crystal	system	method	remark	result
hydroxylated h-La$_2$O$_3$(0001) (10.0 OH nm⁻²)	band of the bend of OH bonded to Hf and two La (the highest in wavenumber of 4 such; one mode per cell) at the reacting site before the step O-HfCl3* + H2O → O-HfCl2(OH)* + HCl (earlier: HfCl4 binds at O-H and loses Cl as HCl), 1.2 nm² cell	PBEsol	such values missed their lab check in r2SCAN+rVV10; one of several forms of this termination	harmonic frequency 817 cm⁻¹
InGaZnO$_4$ (amorphous, 6.9 surface OH per nm²)	surface Zn atom (bonded to 3 O, and to O of the adsorbate; 0.8 Å below the adsorbate-free surface's top heavy atom) beside the adsorbed product of the step O-Sn(OMe)3* + H2O → O-Sn(OH)(OMe)2* + MeOH (earlier: Sn(OMe)4 monomer binds at O-H and loses OMe as MeOH), coverage 0.86 per nm²	HSE06 ΔSCF on r2SCAN+rVV10 geometries	its lab check passed, but had no case like this; one small patch, and a learned potential made the glass; the surface is metastable, as it has a lower form; its calibration, in a metal, may not carry over; the product may have lower forms	binding energy E$_b$ of the zinc 2p3/2 level with respect to the vacuum level of the surface without adsorbates (calibrated to one measured line) 1026.54 eV
gaseous AlCl(NHMe)	name: chloro(methylamido)aluminium	G0W0@ωB97X-D3(BJ)//ωB97X-D3(BJ)	not checked against measurements	electron binding energy of occupied level 1, numbered downward from the highest with degenerate levels taken together 8.5 eV; electron binding energy of occupied level 2, numbered downward from the highest with degenerate levels taken together 9.5 eV; electron binding energy of occupied level 3, numbered downward from the highest with degenerate levels taken together 11.9 eV; electron binding energy of occupied level 4, numbered downward from the highest with degenerate levels taken together 12.7 eV; electron binding energy of occupied level 5, numbered downward from the highest with degenerate levels taken together 13.8 eV; electron binding energy of occupied level 6, numbered downward from the highest with degenerate levels taken together 14.9 eV
As dangling bond (backed by two Ga and one Al) with added NH2 near the interface of Al2O3 on As-terminated GaAs(001)	1.0 Å into the GaAs from interface 2, the lower As-terminated (001) face of GaAs against Al2O3	TASK	one site in one model; shallow levels aren't counted; a lower structure may be missing; the passivant also bonds to other atoms	stable charge state q for E$_F$ anywhere in the GaAs band gap 0.00 e
W(110) with half a monolayer of O adsorbed at three-fold hollows in a (2×1) pattern	surface W atom (bonded to O and 10 W, and to Cl of the adsorbate; 1.2 Å below the adsorbate-free surface's top heavy atom; one of 2 alike) beside reacted SiMe3Cl (split into C3H9Si (on O) and Cl (on W)), coverage 0.88 per nm²	r2SCAN on r2SCAN+rVV10 geometries	other products may be lower	ground-state partial charge on W from Bader analysis 0.46 e; Bader charge of W with the core hole (hole charge included) -0.09 e; peak-to-peak variation of the initial-state tungsten 4f7/2 shift among like atoms 0.08 eV
conversion of the ring species cyclo[C(CHCH$_2$)CH(O)CHCHCH]* to cyclo[C(CHCH)CH(O)CHCHCH]* with release of H* onto Rh(100)	-	rev-vdW-DF2	not checked against measurements	reaction energy at infinite separation of the adsorbed species 0.00 eV
clean (111) surface of nickel	surface Ni atom (bonded to 9 Ni, and to C and Co of the adsorbate; 0.1 Å above the adsorbate-free surface's top heavy atom) beside the adsorbed product of the step CoCp(CO)2 → Co(C5H5)(CO)* + CO*, coverage 1.20 per nm²	PBEsol ΔSCF on r2SCAN+rVV10 geometries	its lab check passed, but had no case like this; its calibration, in a metal, may not carry over; the product may have lower forms; about the mean of a spin-split line	Ni 2p3/2 core-level binding energy (CLBE, Fermi-level reference, aligned to one measured peak) 852.19 eV
Ge (germanium)	$\mathrm{Si_{Ge}}$-$\mathrm{V_{Ge}}$ complex, net spin 0 μB at charge 0 and 1 μB at charge -1, in a metastable form at charge -1	DD-r2SCAN	the spin is unsure; the pair isn't bound at some charges; depends on the cell's size; such values missed their lab check	Franck–Condon relaxation energy in charge state 0 after a vertical transition from charge state -1 0.03 eV; Huang–Rhys factor S for relaxation in charge state 0 from the geometry of charge state -1 3.0; effective mode energy in charge state 0, one-dimensional 0/-1 configuration coordinate 9 meV; Franck–Condon relaxation energy in charge state -1 after a vertical transition from charge state 0 0.01 eV; Huang–Rhys factor S for relaxation in charge state -1 from the geometry of charge state 0 0.83; effective mode energy in charge state -1, one-dimensional 0/-1 configuration coordinate 10 meV